Simulation summary

DFT (r2SCAN) predicts that In<sub>6</sub>TaVO<sub>8</sub> (Pmm2) has a mean nearest-neighbour (NN) distance of tantalum for a coordination number of 4 of 1.863 angstrom.

DFT (r2SCAN) predicts that Cd<sub>2</sub>Ta<sub>2</sub>O<sub>7</sub> (cadmium pyrotantalate) (C2/m) has a mean nearest-neighbour (NN) distance of tantalum for a coordination number of 4 of 1.881 angstrom.

hybrid DFT (HSE06) gives FeTa<sub>2</sub>O<sub>6</sub> (ferrous tantalate) (C2/m) a mean nearest-neighbour (NN) distance of tantalum for a coordination number of 4 of 1.906 angstrom.